Simulation summary

hexagonal Au5Cu [P-62m], in the unit cell of Au5Ag; PBEsol; DOS near EF (about ±0.2 eV) 0.310 states/eV per atom; direction-averaged Drude plasma frequency 7.990 eV; Drude ħω_p (ab-plane component) 8.009 eV; unscreened plasma frequency along c 7.952 eV; mean ρ0 × λ over crystal directions 8.979 10⁻¹⁶ Ω m²; ρ0λ within the basal plane 8.807 10⁻¹⁶ Ω m²
LaScGe2 [Amm2]; r2SCAN; DOS near EF (about ±0.2 eV) 0.697 states/eV per atom; average electron speed at the Fermi level 3.036 10⁵ m/s; direction-averaged Drude plasma frequency 2.979 eV; mean ρ0 × λ over crystal directions 20.22 10⁻¹⁶ Ω m²
tetragonal Ti4CuAg [P4/mmm], in the unit cell of Ti4AuAg; LDA; DOS near EF (about ±0.2 eV) 0.707 states/eV per atom
tetragonal Rh2PdZn3 [P4/mmm]; PBEsol; DOS near EF (about ±0.2 eV) 0.414 states/eV per atom; Hill shear modulus 77.90 GPa; Hill Young's modulus EH 205.4 GPa; elastic stiffness c11 249.9 GPa; elastic stiffness c12 160.3 GPa; elastic stiffness c13 155.6 GPa
rhombohedral BaLuTe2 [R-3m], in the unit cell of BaLaTe2; LDA; DOS near EF (about ±0.2 eV) 0.490 states/eV per atom; average electron speed at the Fermi level 5.336 10⁵ m/s
Ti2SnC [R3m]; r2SCAN; DOS near EF (about ±0.2 eV) 0.386 states/eV per atom; average electron speed at the Fermi level 5.156 10⁵ m/s
tetragonal Ni2Ag2SnSb [P4mm], in the unit cell of Ag2Au2SnSb; r2SCAN+rVV10; DOS near EF (about ±0.2 eV) 0.578 states/eV per atom
monoclinic In3Se2S2 [C2/m]; PBEsol; DOS near EF (about ±0.2 eV) 0.184 states/eV per atom; Hill shear modulus 28.38 GPa; Hill Young's modulus EH 70.65 GPa; Poisson's ratio from the Hill-averaged bulk and shear moduli 0.245; polycrystalline longitudinal sound velocity 3.819 km/s; S-wave velocity of the polycrystalline material 2.220 km/s